Computed values

Compound  Space group  Theory  Calculated VBM–CBM gap [eV]  experiment
scandium(III) sulfide (Sc₂S₃)  P2₁/m  r2SCAN+rVV10  1.19  Sc2S3 (Fddd): band gap 2.78 eV
Ba₂HgSe₂  P4₂/mcm  r2SCAN+rVV10  1.51  -